{"formula": "silicon (100) surface in the 2×1 reconstruction with one fluorine atom bonded to each dimer atom", "case": "F atom (bonded to Si of the surface; one of 2 alike) of reacted F2 (split into 2 × F (on Si)), surface concentration Γ = 0.85 nm⁻²", "xc": "HSE06 ΔSCF on r2SCAN+rVV10 geometries", "remark": "not checked against measurements; other products may be lower", "core-level F 1s binding-energy shift (relative to F bonded to F in gaseous F2) [eV]": -4.66}
{"formula": "single W atom on freestanding 1H-WSe2 monolayer with one Se vacancy in the top Se layer", "case": "relaxed adsorption configuration, approached from below", "xc": "r2SCAN+rVV10", "remark": "this method missed its lab check", "height above the sheet's mid-plane [Å]": -3.27}